Computed values

Formula; Symmetry; Case; Method; Remark; Result
hydroxyl-covered monoclinic HfO2(-111) with OH densities of 2.3 nm⁻² (terminal) and 2.3 nm⁻² (bridging); -; Al atom (bonded to C and 2 Cl, and to 2 O of the surface) of intact adsorbed AlMeCl2, surface coverage 0.76 nm⁻²; PBEsol ΔSCF on r2SCAN+rVV10 geometries; "its lab check passed, but had no case like this; its calibration, in a metal, may not carry over; a bond of the surface opens"; core-level Al 2p3/2 binding energy (from the vacuum level of the adsorbate-free surface, calibrated to one measured line) 78.81 eV
the reaction Ru(cymene)(chd)* → Ru(cymene)* + chd* on Ru(10-15) precovered with 5.9 CO per nm²; -; 1.69 nm² cell, chd: 1,3-cyclohexadiene, cymene: p-cymene; harmonic transition-state theory on r2SCAN+rVV10//rev-vdW-DF2; "the same calculation in rev-vdW-DF2 missed its lab check on clean surfaces' barriers; an adsorbate's ring lies on the surface, and has nearly left its metal; may be too fast, as any rise to the separated fragments isn't counted"; "log10 of the forward rate constant in s⁻¹ (200 °C) 6.0; log10 of the forward rate constant in s⁻¹ (300 °C) 7.4; log10 of the forward rate constant in s⁻¹ (400 °C) 8.3"
alpha-tellurium dioxide; -; Ag_Te center, μi = μi(pure element) for every species; rev-vdW-DF2 with HSE06 band edges; not checked against measurements; "formation energy with Fermi level in mid gap 2.81 eV; most stable charge with Fermi level in mid gap -2 e"
rearranged form of bare β-Si3N4(0001); -; one impact of a neutral 25 eV Ar atom, incident along the normal, on a line that passes 0.67 Å from N 0.5 Å below the top and 1.64 Å from Si 0.9 Å below the top, slab at 0 K, at the moment of the greatest force on the projectile; PBEsol on r2SCAN geometries; "not checked against measurements; one trajectory, not a mean"; potential energy (relative to the slab at rest and the projectile far away) 8.30 eV
amorphous InGaO_x (In/Ga = 1/1); -; "In atom (bonded to 5 O; 3.58 Å from the defect) at an O vacancy (charge 0; the missing O was bonded to 1 In and 2 Ga; nearest metals Ga at 1.5 Å, Ga at 1.7 Å, In at 2.3 Å, In at 3.5 Å and In at 3.6 Å)"; r²SCAN; "such values missed their lab check, which had only other elements; a learned potential made the glass"; "quadrupole coupling C_Q of ¹¹⁵In 398 MHz; field-gradient asymmetry η 0.07"
amorphous InGaO_x (In/Ga = 1/5); -; O atom (bonded to 3 Ga at 1.81 to 2.11 Å), defect-free, melt-quenched sample 6; r2SCAN with semicore states; "such values missed their lab check; a learned potential made the glass"; quadrupole coupling C_Q of ¹⁷O 4.44 MHz
elementary step SiClI* + * → SiCl* + I* on Mo5Si3(110) with Si termination; -; -; r2SCAN+rVV10//rev-vdW-DF2; not checked against measurements; reaction energy (each species adsorbed separately) -0.68 eV
amorphous multicomponent oxide with In, Ga and Zn cations in a mole ratio of 4:1:1; -; "In atom (with a share of the trapped electrons; neighbours O at 2.08, 2.10, 2.12 and 2.22 Å; nearest metal In at 2.99 Å; 1.99 Å from the defect) at an O vacancy with one H 2.5 Å away (charge -1; as H on metal; the missing O was bonded to 4 In; the metals nearest to the vacant site are In at 1.9 Å, In at 2.0 Å, In at 2.0 Å, In at 2.4 Å and In at 3.7 Å)"; r²SCAN; "such values missed their lab check, which had only other elements; a learned potential made the glass; the structure isn't a minimum in HSE06; it may ionize in a larger cell; metals trap two of the electrons, and in HSE06 such forms are almost never as stable as charge +1; includes a lasting rearrangement of the glass"; "quadrupole coupling C_Q of ¹¹⁵In 170 MHz; field-gradient asymmetry η 0.76"
w-aluminum nitride; -; C_N-Ca_Al, charge +1, spin 1/2, about Cs symmetry, nucleus: N with 3 Al at 1.90 to 1.94 Å and 1 Ca at 2.23 Å, with the most spin; r2SCAN on HSE06 geometries; this charge is never the stable one; "quadrupole coupling eQVzz/h of ¹⁴N 4.51 MHz; net spin on the atom (in its Voronoi cell) 0.672 electrons"
α-cristobalite SiO2(101) with 4.9 single silanols per nm²; -; etch step (*O)3SiF + HF(g) + HF(g) → (*O)2SiF2 + *OH + HF(g) (HF breaking the Si-O back bond, with a second HF as the proton's relay), 1.63 nm² cell; HSE06-D3(BJ)//r2SCAN+rVV10; not checked against measurements; "co-adsorption energy of both molecules before reaction (negative if bound) -1.22 eV; reaction energy (from the separated reactants to the separated products) 0.23 eV; reaction energy (from the separated reactants to the separated products, at the best site found) -0.32 eV; reaction energy (from the separated reactants to the adsorbed products, before desorption) -0.13 eV"
aqueous-phase scission of the germanium–silicon bond in GeH2F-SiH3 (a molecular model for SiGe) by the OH⁻ ion; -; 3 extra explicit H2O, [etchant] = 1 M, associative pathway; ωB97M-V/C-PCM//B3LYP-D4; "this method missed its lab check; the change with temperature is unreliable; ωB97M-V's barriers for Ge and SiGe are far above those from measured etch rates"; log10 of the Eyring rate per bond in s⁻¹ (80 °C, 1 mol/L of etchant) -0.7
Mo(N(CH3)2)4 adsorbed on Si-terminated tetragonal MoSi2(112); -; -; optB88-vdW//rev-vdW-DF2; "the same calculation in rev-vdW-DF2 missed its lab check on binding energies; some starts fell apart, so it may be short-lived"; "harmonic free energy of adsorption at 10 Pa (200 °C) -1.20 eV; harmonic free energy of adsorption at 10 Pa (300 °C) -0.81 eV; harmonic free energy of adsorption at 10 Pa (400 °C) -0.43 eV"
reaction Rh(CH2CHCH2)(CO)2(g) + 17/6 O3(g) → Rh(s) + 3 CO2(g) + 2 CO(g) + 5/2 H2O(g); -; -; ωB97M(2) with measured sublimation enthalpies; the same calculation in ωB97M-V missed its lab check; reaction enthalpy at 298 K -23.43 eV
diffusion of the pair of substitutional W and a vacancy on Rh sites in bulk CsCl-type RhAl; -; -; RPBE; not checked against measurements; migration barrier 3.51 eV
HfZrO4; Pc; Sb on Hf's site, net spin 1 μB at charge -2 and 0 μB at charge -3, in a metastable form at charge -3; r²SCAN; "one charge is never the lowest (negative U); the same atoms are lower as another defect; from an extrapolated curve; such barriers missed their lab check, and real ones can be far lower"; "classical capture barrier from the configuration-coordinate curves (electron capture at charge -2) 0.24 eV; Marcus capture barrier (electron capture at charge -2) 0.19 eV"
Pd in place of one Mo atom 0.6 Å below the Si-terminated Mo3Si(110) surface; -; -; rev-vdW-DF2; -; "height of Pd above the clean surface's top atoms -0.41 Å; displacement of Pd from the lattice site 0.25 Å; distance from Pd to the nearest Si 2.52 Å; distance from Pd to the nearest Mo 2.75 Å; Bader charge of Pd -0.45 e; largest displacement of a host atom 0.05 Å"
HfSiO4; I41/amd; La on Hf's site next to Y on Hf's site, charge 0, spin 1, about C1 symmetry, nucleus: O with 1 Si at 1.66 Å and 2 Hf at 2.18 to 2.29 Å, 2.26 Å from the atom with the most spin; DD-PBE0 on HSE06 geometries; the defect's images may have set the spin's place; "isotropic ¹⁷O hyperfine coupling a -26.7 MHz; axial ¹⁷O hyperfine coupling b (A∥ = a + 2b) -27.3 MHz; quadrupole coupling eQVzz/h of ¹⁷O 4.02 MHz; net spin on the atom (in its Voronoi cell) 0.324 electrons"
amorphous InGaO_x (In/Ga = 1/2); -; "O atom (neighbours Ga at 2.04 Å (which has 5 O), In at 2.14 Å (5 O), In at 2.26 Å (6 O), In at 2.26 Å (5 O); 2.24 Å from the defect) at an O vacancy (charge +2; the missing O was bonded to 3 In and 1 Ga; nearest metals In at 2.3 Å, In at 2.3 Å, Ga at 2.5 Å, In at 2.9 Å and Ga at 3.6 Å)"; HSE06 on r2SCAN geometries; "such values missed their lab check; a learned potential made the glass; includes a lasting rearrangement of the glass"; "quadrupole coupling C_Q of ¹⁷O 1.73 MHz; field-gradient asymmetry η 0.55"
the gas-phase protolysis SiHClI2 + HCl → SiCl2I2 + H2; -; -; PBE0-D3(BJ)//ωB97X-D3(BJ); the same calculation in ωB97M-V missed its lab check on activation energies; activation enthalpy at 298 K (from separated reactants, singlet path) 153.7 kJ/mol
amorphous multicomponent oxide with In, Ga and Zn cations in a mole ratio of 2:1:1; -; "H atom (neighbours In at 1.80 Å (which has 4 O), In at 1.93 Å (5 O); nearest O at 2.66 and 2.67 Å) at an O vacancy holding two H (charge 0; as two H on metals; the missing O was bonded to 3 In; nearest metals In at 1.9 Å, In at 2.1 Å, In at 2.3 Å, In at 3.1 Å and Ga at 3.4 Å)"; HSE06 on r2SCAN geometries; "such values missed their lab check, which had only other elements; a learned potential made the glass"; "quadrupole coupling C_Q of ²H 0.069 MHz; field-gradient asymmetry η 0.21"
hydrolytic Si–N scission mediated by aqueous NH3 in a Si(NHSiH3)2(NH2)-NH2 cluster representing silicon nitride; -; 3 extra explicit H2O, [etchant] = 1 M, associative pathway; ωB97M-V/C-PCM//B3LYP-D4; "this method missed its lab check; ωB97M-V's Si-N barriers are far below those from measured etch rates"; "Gibbs energy barrier at 25 °C (largest rise from the reactants or any minimum reached first) 79.5 kJ/mol; log10 of the Eyring rate per bond in s⁻¹ (25 °C, 1 mol/L of etchant) -1.1"
the aqueous cleavage of the Si-O bond of Si(OH)3-OSi(OH)2F (a cluster model of SiO2) by HF2⁻; -; 3 further explicit waters, etchant at 1 mol/L, an alternative to the lowest path found, associative path; ωB97M-V/C-PCM//B3LYP-D4; this method missed its lab check; Gibbs energy barrier at 25 °C (largest rise from the reactants or any minimum reached first) 40.0 kJ/mol
BN (boron nitride); -; primary knock-on boron atom, hexagonal BN structure, bonded to 3 N, 192-atom cell at 0 K, at r2SCAN+rVV10's lattice, kicked about 3° off [-1010], 3° from pointing at a bonded neighbour, on a line that passes 0.1 Å from the N atom 1.4 Å ahead; r2SCAN molecular dynamics; -; "greatest kinetic energy of any other atom (after a recoil of 39.1 eV) 28.0 eV; greatest kinetic energy of any other atom (after a recoil of 42.8 eV) 31.1 eV"
zinc-blende GaAs; F-43m; Cr on Ga's site, charge -1, spin 2, about Cs symmetry, nucleus: As with 3 Ga at 2.41 to 2.43 Å and 1 Cr at 2.51 Å, 2.51 Å from the atom with the most spin; r2SCAN on HSE06 geometries; "the isotropic part lacks core polarization; in a test radical the isotropic part was over 25% off the all-electron value"; "isotropic ⁷⁵As hyperfine coupling a -11.4 MHz; axial ⁷⁵As hyperfine coupling b (A∥ = a + 2b) -2.73 MHz"
4H-silicon carbide; P63mc; Pd_C center, 4H, hexagonal carbon site, neutral charge state; PBEsol (partly with r2SCAN force constants) + T-matrix; "not checked against measurements; from a small supercell, whose images affect the defect strongly"; lowest resonant phonon-scattering frequency (sharp or broad, from the scattering phase shifts) 3.1 THz
TiSi2 deposition via Ti(C6H6)2(g) + 2 SiH3CH3(g) → TiSi2(s) + C6H6(g) + 4 C2H2(g) + 5 H2(g); -; -; ωB97M(2) with measured sublimation enthalpies and rev-vdW-DF2's formation energy of the solid; the same calculation in ωB97M-V missed its lab check; reaction enthalpy at 298 K 8.04 eV
aqueous cleavage of the Si-Si bond of Si(OSiH3)2(SiH3)-SiH3 (a cluster model of silicon under its native oxide) by F⁻; -; 3 extra explicit H2O, [etchant] = 1 M, associative pathway; r2SCAN-D4/SMD//B3LYP-D4; "this method missed its lab check; B3LYP-D4 and ωB97M-V disagree, so the saddle may be misplaced"; "Gibbs energy barrier at 25 °C (largest rise from the reactants or any minimum reached first) 57.8 kJ/mol; log10 of the Eyring rate per bond in s⁻¹ (25 °C, 1 mol/L of etchant) 2.7"
H_i in amorphous InGaZnO4; -; 168-atom supercell, sample 7; r²SCAN; "a learned potential made the glass; the activation energy is too high, to judge by measurements"; long-range migration barrier from the deepest site (charge +1) 1.08 eV
polar orthorhombic (Pca21) HfO2 with Y on 6.25% of the cation sites and compensating vacancies on 1.56% of the O sites; -; (001) film at +3% biaxial strain, one quasi-random Hf30Y2O63 cell; r2SCAN+rVV10; -; mean bond length of Hf 2.139 Å
gas-phase ion-pair formation e⁻ + Se(NH2)(NHtBu) → Se(NHtBu)⁺ + NH2⁻ + e⁻; -; -; CCSD(T)//ωB97X-D3(BJ); not checked against measurements; thermochemical threshold energy at 0 K 9.16 eV
Ta4N5; I4/m; interstitial Os; r²SCAN; not checked against measurements; solution energy (against bulk Os) 4.84 eV
the product complex of the gas-phase ligand exchange Mo((CH3)3CN)2Cl2 + AlH3 → MoH((CH3)3CN)2Cl + AlH2Cl; -; singlet; ωB97X-D3(BJ); -; "Al-Cl distance (bond that the reaction forms) 2.13 Å; Al-Cl Mayer bond order (bond that the reaction forms) 1.08"